formula	space group	method	remark	BeZnI₄–BeZnBr₄ mixing energy (I222 endmembers as reference) [meV atom⁻¹]
BeZnI₃Br	P1	PBEsol+D3(BJ)	doubtful: it includes the strain energy of another functional's geometry	5.310